Computed values

bare ruthenium(0001), tetrakis(dimethylamido)hafnium adsorbed on a full inhibitor layer of 1-hexene (bound by BuCHCH2 → C6H11* + ½ H2; 4.4 per nm²), less one molecule per cell,, surface cell area 1.57 nm² by transition-state theory on optB88-vdW//r2SCAN+rVV10 (remark: not checked against measurements; with estimated vibrations) -> Arrhenius activation energy of molecular desorption (250 °C) 1.24 eV, log10 of the rate constant of molecular desorption in s⁻¹ (150 °C) 4.3, log10 of the rate constant of molecular desorption in s⁻¹ (250 °C) 7.1, log10 of the rate constant of molecular desorption in s⁻¹ (350 °C) 9.0
bare copper(111), bis(cyclopentadienyl)dimethylhafnium adsorbed on a full inhibitor layer of 3-hexyne (bound by hexyne → C6H9* + ½ H2; 2.7 per nm²), less one molecule per cell,, surface cell area 1.48 nm² by transition-state theory on rev-vdW-DF2//r2SCAN+rVV10 (remark: not checked against measurements; with estimated vibrations) -> Arrhenius activation energy of molecular desorption (250 °C) 0.75 eV, log10 of the rate constant of molecular desorption in s⁻¹ (150 °C) 8.9, log10 of the rate constant of molecular desorption in s⁻¹ (250 °C) 10.6, log10 of the rate constant of molecular desorption in s⁻¹ (350 °C) 11.7
W(110), with half a layer of O in threefold hollows (2×1), reaction HfCl4 → HfCl3* + Cl* at a full inhibitor layer of aniline (bound by aniline → C6H6N* + ½ H2; 3.5 per nm²), less one molecule per cell,, 1.70 nm² cell, gas at 10 Pa by transition-state theory on optB88-vdW//r2SCAN+rVV10 (remark: not checked against measurements; the product can fall back, so it assumes a further step that takes 1 s; with estimated vibrations) -> log10 of the net rate per site in s⁻¹, ignoring competing reactions (150 °C) 1.4, log10 of the net rate per site in s⁻¹, ignoring competing reactions (250 °C) -1.4, log10 of the net rate per site in s⁻¹, ignoring competing reactions (350 °C) -3.3
OH-terminated amorphous HfO2 (6.7 OH nm⁻²), reaction O-H* + LaCp3 → O-La(C5H5)2* + CpH (LaCp3 = tris(cyclopentadienyl)lanthanum) at a full inhibitor layer of (dimethylamino)trimethylsilane (bound by SiMe3(NMe2) + H* → SiC3H9* + C2H7N; 2.5 per nm²), 1.19 nm² supercell, gas pressure 10 Pa by transition-state theory on ωB97M-V//r2SCAN+rVV10 (remark: not checked against measurements; one patch of a glass that a learned potential made; with estimated vibrations) -> log10 of the net rate per site in s⁻¹, ignoring competing reactions (150 °C) -13.1, log10 of the net rate per site in s⁻¹, ignoring competing reactions (250 °C) -10.3, log10 of the net rate per site in s⁻¹, ignoring competing reactions (350 °C) -9.0
bare (100) face of TiN, reaction MoO2Cl2 → MoO2Cl* + Cl* at a full inhibitor layer of octylphosphonic acid (bound by OctPO3H2 → PC8H18O3* + ½ H2; 5.0 per nm²), less one molecule per cell,, surface cell area 1.78 nm² by optB88-vdW//r2SCAN+rVV10 (remark: not checked against measurements; its electronic state is in doubt) -> reaction energy (from the separated reactants to the adsorbed products) 0.05 eV
bare cubic TaN(100), distorted, (dimethylamino)trimethylsilane adsorbed, 1.54 nm² cell by transition-state theory on optB88-vdW//r2SCAN+rVV10 (remark: not checked against measurements; a structure isn't fully relaxed; its electronic state is in doubt; the ideal slab's distortion is peculiar to this cell) -> Arrhenius activation energy of molecular desorption (250 °C) 1.13 eV, log10 of the rate constant of molecular desorption in s⁻¹ (150 °C) 6.4, log10 of the rate constant of molecular desorption in s⁻¹ (250 °C) 9.0, log10 of the rate constant of molecular desorption in s⁻¹ (350 °C) 10.7, log10 of the rate constant of molecular desorption in s⁻¹ (450 °C) 12.0
amorphous SiO2 with 4.1 OH per nm², bis(1-dimethylamino-2-propoxo)nickel adsorbed on a full inhibitor layer of (dimethylamino)trimethylsilane (bound by SiMe3(NMe2) + H* → SiC3H9* + C2H7N; 2.8 per nm²), 1.45 nm² cell, gas at 10 Pa by transition-state theory on ωB97M-V//r2SCAN+rVV10 (remark: not checked against measurements; crowded by its periodic images; one patch of a glass that a learned potential made; the slab has a lower form; with estimated vibrations) -> log10 of the equilibrium fractional coverage by the intact molecule, ignoring reactions (250 °C) -9.2
Mo native oxide, modeled as a-MoO3 with 4.1 OH/nm², reaction O-H* + MoO2Cl2 → O-MoO2Cl* + HCl at a full inhibitor layer of acetic acid (bound by AcOH + OH* → C2H3O2* + H2O; 4.1 per nm²), less one molecule per cell,, surface cell area 1.46 nm² by ωB97M-V//r2SCAN+rVV10 (remark: not checked against measurements; a structure isn't fully relaxed; from a constrained structure, not a true saddle; one patch of a glass that a learned potential made; the reference layer relaxed to a lower form) -> transition-state energy (relative to the separated reactants) -0.21 eV, activation barrier (from the adsorbed state) 0.44 eV, shift of the transition-state energy by the inhibitor (inhibited less uninhibited surface, each at its best site) -0.53 eV